Compound  Symmetry  Functional  Colour CIELAB (L*)  Colour CIELAB (a*)  Colour CIELAB (b*)  Colour CIELAB (C*)
Th2OsInPb  P2_1/m, #11  DFT-r2SCAN  79  3  3  4
LaY4Mg  P4/mmm, #123  DFT-r2SCAN  78  1  -2  2
La5AuSe4  Immm, #71  r²SCAN+rVV10  56  14  10  17
Zr4MnIr3  I4/mmm, #139  DFT-r2SCAN  78  1  10  10
Ti5FeRh4  P4/mmm, #123  DFT-r2SCAN  75  5  -1  5
YNi4B2  P4_2/mnm, #136  DFT-r2SCAN  81  2  1  2
YInPo2  R-3m, #166  r²SCAN+rVV10  73  -3  -6  6
Nb2VCo3  P6_3/mmc, #194  DFT-r2SCAN  83  -1  1  1